Simulation summary

## In3Se4 (P-43m), Al substituting for In, 16.7% Al
PBEsol+D3(BJ) results
mean density of states in a window of roughly ±0.4 eV centred on EF: 0.256 states/eV per atom

## HfNi2Si2 (No. 139), point defect Li_Si, 25% Li doping
DFT (r2SCAN) results
mean density of states in a window of roughly ±0.4 eV centred on EF: 0.610 states/eV per atom

## In2Rh2Sn (No. 127)
HSE12s results
mean density of states in a window of roughly ±0.4 eV centred on EF: 0.322 states/eV per atom

## Ga2Mg4Sr (No. 65), neutral point defect Vac_Sr, 42-atom host supercell
r²SCAN+SOC results
mean density of states in a window of roughly ±0.4 eV centred on EF: 0.426 states/eV per atom

## Cu5Pd6V (No. 12), point defect Ag_Cu (site 3 of 3), 1 in every 15 substituted
BEEF-vdW results
mean density of states in a window of roughly ±0.4 eV centred on EF: 0.653 states/eV per atom

## As4MgRu6 (No. 187)
DFT (PBEsol) results
mean density of states in a window of roughly ±0.4 eV centred on EF: 0.646 states/eV per atom

## Ti3Si2 (P4/mbm), W substituting for Ti (4-fold site), 1 in 18
DFT (PBEsol) results
mean density of states in a window of roughly ±0.4 eV centred on EF: 0.700 states/eV per atom

## Si2Y3 (No. 127), neutral point defect Vac_Si, 30-atom host supercell
DFT (PBEsol) results
mean density of states in a window of roughly ±0.4 eV centred on EF: 0.869 states/eV per atom

## Al26ScTi9 (No. 139)
DFT (PBEsol) results
mean density of states in a window of roughly ±0.4 eV centred on EF: 0.508 states/eV per atom

## Ti2Pd5 (P-1), neutral Pd vacancy (next to 9 Pd and 3 Ti), 28-atom cell
mBEEF results
mean density of states in a window of roughly ±0.4 eV centred on EF: 0.680 states/eV per atom

## BaMoO3 (P63/mmc)
DFT (PBEsol) results
mean density of states in a window of roughly ±0.4 eV centred on EF: 0.360 states/eV per atom

## Nb4AlC3 (P63/mmc), Si substituting for C (site 1 of 2), 16.7% Si
hybrid DFT (HSE06) results
mean density of states in a window of roughly ±0.4 eV centred on EF: 0.386 states/eV per atom

## AsMnS4, neutral point defect As_S (next to 1 As and 2 Mn) in a sheet, 36-atom host supercell
DFT (r2SCAN) results
mean density of states in a window of roughly ±0.4 eV centred on EF: 0.186 states/eV per atom
spin polarisation near the Fermi level: -15.78 %
net spin magnetisation per cell: 13.62 μ_B
largest local spin magnetic moment μ_spin: 2.957 μ_B

## CuNbPt (No. 187)
DFT (PBEsol) results
mean density of states in a window of roughly ±0.4 eV centred on EF: 0.604 states/eV per atom

## Al4NiZn (No. 70)
DFT (r2SCAN) results
mean density of states in a window of roughly ±0.4 eV centred on EF: 0.288 states/eV per atom

## MgTaRuCo (F-43m)
DFT (r2SCAN) results
mean density of states in a window of roughly ±0.4 eV centred on EF: 0.232 states/eV per atom